Calculated properties

## BH* dissociation into B* and H* on Cl-covered Mo(110) (8.9 Cl atoms nm⁻²), slab cell with a surface area of 1.12 nm²
optB88-vdW//rev-vdW-DF2 results
remark: the same calculation in rev-vdW-DF2 missed its lab check on clean surfaces' barriers; the surface itself rearranges; the layer rearranges into a higher form than its reference, and a lower one may exist; an adsorbed atom has sunk below the surface; the barrier may be too high, as the path starts above the reactants' lowest state
E_TS − E(separately adsorbed products): 0.83 eV

## the reaction H2* → 2 H* on Ru(0001) precovered with 2.9 tmm per nm², 1.02 nm² cell, tmm: trimethylenemethane
r²SCAN+rVV10//rev-vdW-DF2 results
remark: the same calculation in rev-vdW-DF2 missed its lab check on clean surfaces' barriers
E_TS − E(separately adsorbed products): 0.65 eV
apparent activation barrier, referenced to the gas-phase reactant: -0.40 eV
change in transition-state energy from the clean surface, with both energies relative to the gas: 0.27 eV